Simulation summary

compound	case	method	remark	C_Q(¹⁷O) [MHz]
amorphous InGaZnO$_{4}$ (a-InGaZnO$_{4}$)	O atom (bonded to 3 In and 1 Zn; 3.53 Å from the defect) at an O vacancy (charge 0; the missing O was bonded to 1 In and 2 Ga; nearest metals Ga at 1.6 Å, Ga at 1.8 Å, In at 2.3 Å, Zn at 2.9 Å and Zn at 3.0 Å)	LAK on r2SCAN geometries	such values missed their lab check; a learned potential made the glass	-2.46